DFT results

Crystal	System	Theory	Remark	Valence band splitting at the K point (top two bands) [meV]	Electrostatic potential offset Δφ of the upper layer relative to the lower (averaged over atomic positions) [mV]
AbA BcB-stacked Janus bilayer WSSe (Se-W-S/S-W-Se)	layers pressed together at 8 GPa, registry given from bottom to top, anions as capital letters	HSE06 on r2SCAN+rVV10 geometries	not checked against measurements	169	-150.2